Computed values

interstitial H atom near the interface of Al₂O₃ with Al₀.₂₅Ga₀.₇₅N(0001), 5.0 Å into the Al0.25Ga0.75N from interface 2, the N face, (000-1), of Al0.25Ga0.75N against Al2O3, bonded to 1 N at charge +1, bonded to 1 Al + 2 Ga at charge -1, Fermi level at the VBM of Al0.25Ga0.75N, against H2 molecules
functional: HISS
remark: one site in one model; not checked against measurements
ΔHf (q = +1): -1.37 eV
ΔHf (q = 0): 3.11 eV
ΔHf (q = -1): 5.59 eV

missing As atom near the interface of an Al₂O₃ film on In₀.₅Ga₀.₅As(110), 3.1 Å into the In0.5Ga0.5As from interface 1, the upper (110) face of In0.5Ga0.5As against Al2O3, at a site bonded to 2 Ga + 2 In, Fermi level at the VBM of In0.5Ga0.5As, against grey As
functional: HSE06
remark: one site in one model; includes a wider rearrangement of the stack; not checked against measurements
ΔHf (q = 0): 1.79 eV

CH₃CH(CH₃)NCHCHNC(CH₃)CH₃/Ni₂Al₃(10-11) (Al-terminated)
functional: r²SCAN+rVV10//rev-vdW-DF2
remark: the same calculation in rev-vdW-DF2 missed its lab check
E_form (ref. CH₄(g), NH₃(g), H₂(g)): 5.78 eV

cyclic CH(O)CHCH₂CH₂CHCH adsorbed on the Rh(100) surface
functional: optB88-vdW//rev-vdW-DF2
remark: the same calculation in rev-vdW-DF2 missed its lab check
E_form (ref. H₂O(g), CH₄(g), H₂(g)): 4.71 eV

Cl_i defect in amorphous In-Ga oxide, cation ratio In:Ga = 1:1, averaged over sites, EF = CBM, ½Cl₂ reference
functional: r2SCAN
remark: a learned potential made the glass; not checked against measurements
charged-state formation energy (q = -1): -0.57 eV

adsorbed CH₃C(C)OH on Ir(100)
functional: r²SCAN+rVV10//rev-vdW-DF2
remark: the same calculation in rev-vdW-DF2 missed its lab check
E_form (ref. CH₄(g), H₂O(g), H₂(g)): 2.13 eV

Si(CH₃)₃ adsorbed on Al/Cu-terminated θ-CuAl₂(101)
functional: RPBE//rev-vdW-DF2
remark: the same calculation in rev-vdW-DF2 missed its lab check
E_form (ref. CH₄(g), SiH₄(g), H₂(g)): 1.23 eV

H adatom on Ru(0001) precovered with 12.6 Si atoms per nm², cell cross-section 1.59 nm^2
functional: optB88-vdW//rev-vdW-DF2
remark: the same calculation in rev-vdW-DF2 missed its lab check on clean surfaces; an adsorbed state may be short-lived; the layer has a lower arrangement that the search missed; the search may have missed a lower arrangement of the layer
energy of formation from H₂(g): -0.56 eV